Simulation summary

Q: What does HSE06 on r2SCAN geometries give for the metal with the most spin at an O vacancy (charge +1) in low-density amorphous InGaZnO$_{4}$ (4.75 g/cm³) (remark: not checked against measurements; a learned potential made the glass; this method's Ga and In couplings were 30 to 70% too small in two measured radicals; the isotropic part lacks core polarization; such forms are almost never the stable ones; some sites may ionize in a larger cell)?
A: The isotropic ¹¹⁵In hyperfine coupling (mean over 20 sites where that is In) is 3557 MHz, the A$_{iso}$(¹¹⁵In) (min. of 20 sites where that metal is In) is 1763 MHz, the isotropic part of the ¹¹⁵In hyperfine tensor (highest across 20 sites where the atom concerned is In) is 6998 MHz, the scatter (1σ) of the isotropic ¹¹⁵In hyperfine coupling (over 20 sites where that is In) is 1503 MHz, the isotropic ¹¹⁵In hyperfine coupling (mean over the 6 sites where it's bonded to 3 O) is 4352 MHz and the isotropic ¹¹⁵In hyperfine coupling (mean over the 12 sites where it's bonded to 4 O) is 3107 MHz.